Simulation summary

Calculations on ordered GaP0.2As0.8 in R3m, rhombohedral with PET-MAD-S 1.6 (machine-learned potential) yield a ΔEf of -0.5 eV per atom.
With DFT (r2SCAN), we obtain for Mo2Se3Te in P-6m2 (P3m1 order with 15% unlike pairs) (remark: doubtful: it includes the strain energy of another functional's geometry) a ΔEf of -0.6 eV per atom.